Computed values

- RbNiIO₆ (P312, No. 149): r2SCAN + SOC hole-band spin splitting 62 meV, spin splitting ΔCB 9 meV
- CsKTl2F4 (P2/m): r2SCAN + SOC hole-band spin splitting 0.00 meV, spin-splitting coefficient αVB 0.00 eV Å, spin splitting ΔCB 0.00 meV, conduction band spin splitting parameter αc 0.00 eV Å
- S₂BrCl (P1, No. 1): r2SCAN + SOC hole-band spin splitting 70 meV, spin splitting ΔCB 5 meV
- SrSe2 (I4/mcm): r2SCAN + SOC hole-band spin splitting 0.00 meV, spin-splitting coefficient αVB 0.00 eV Å, spin splitting ΔCB 0.00 meV, conduction band spin splitting parameter αc 0.00 eV Å
- C₁₀H₁₂N₂ (Cc, No. 9): r2SCAN + SOC hole-band spin splitting 0.00 meV, spin splitting ΔCB 0.00 meV
- CsTl₂PBr₆ (R3m, No. 160): r2SCAN + SOC hole-band spin splitting 46 meV, spin splitting ΔCB 6 meV, conduction band spin splitting parameter αc 0.26 eV Å
- Rb2CeCl6 (P-3m1): r2SCAN + SOC hole-band spin splitting 0.00 meV, spin-splitting coefficient αVB 0.00 eV Å, spin splitting ΔCB 0.00 meV, conduction band spin splitting parameter αc 0.00 eV Å
- BaTeF₆ (Fdd2, No. 43): r2SCAN + SOC hole-band spin splitting 8 meV, spin splitting ΔCB 180 meV, conduction band spin splitting parameter αc 0.53 eV Å
- C15H13ClO5 (P-1): r2SCAN + SOC hole-band spin splitting 0.00 meV, spin-splitting coefficient αVB 0.00 eV Å, spin splitting ΔCB 0.00 meV, conduction band spin splitting parameter αc 0.00 eV Å
- C₁₀H₈F₆N₈O (Cc, No. 9): r2SCAN + SOC hole-band spin splitting 0.00 meV, spin splitting ΔCB 0.00 meV
- Y4Zr3O12 (P-1): r2SCAN + SOC hole-band spin splitting 0.00 meV, spin-splitting coefficient αVB 0.00 eV Å, spin splitting ΔCB 0.00 meV, conduction band spin splitting parameter αc 0.00 eV Å
- C₆H₈Br₂O₂S (P1̄, No. 2): r2SCAN + SOC hole-band spin splitting 0.00 meV, spin-splitting coefficient αVB 0.00 eV Å, spin splitting ΔCB 0.00 meV, conduction band spin splitting parameter αc 0.00 eV Å